α-NaS, under biaxial strain of +2% in the (0001) plane | DFT-PBE | directional harmonic mean hole mass ⟨1/m_h*⟩⁻¹ 1.095 m₀ | strain-induced change in total energy 3.097 meV atom⁻¹ | avg. in-plane stress (+ = tension) 1.260 GPa
InCuO (Pma2) | rev-vdW-DF2 | cell volume per atom 17.6 A^3/atom
NiAl7 (Cmmm, no. 65), under uniaxial strain of -3% in the [100] direction | EAM (force field) | strain-induced change in total energy 3.436 meV atom⁻¹ | uniaxial tensile stress (negative in compression) -1.993 GPa
Sc2InAlN4 (C2/m, no. 12), under uniaxial strain of +1.6% in the [100] direction | DFT-PBE | cell volume per atom 11.3 A^3/atom